DFT results

1. CoPd4Al5 (P4/mmm), (110) surface, 4.2 Å film: HISS computed E_g 0.00 eV
2. KRhF6 (R-3m): r2SCAN meta-GGA computed E_g 0.24 eV
3. CaFeO2Cl (C2/m), (100) slab, slab thickness = 9.4 Å: HSE03 (remark: not the ground state) computed E_g 1.87 eV
4. HfZrAg2 (P4mm): DFT (PBEsol) computed E_g 0.00 eV
5. Mn4Fe4Co (I4/mmm): DFT (PBEsol) computed E_g 0.00 eV
6. Sc2Se3 (Fddd): HSE06 hybrid DFT computed E_g 1.48 eV [observed: band gap = 2.13 eV]
7. CaPd2Sn (Pmmn), (100) slab, slab thickness = 11.4 Å: HSE06 hybrid DFT computed E_g 0.00 eV
8. La6CoRhC8 (P-1): DFT (PBEsol) computed E_g 0.00 eV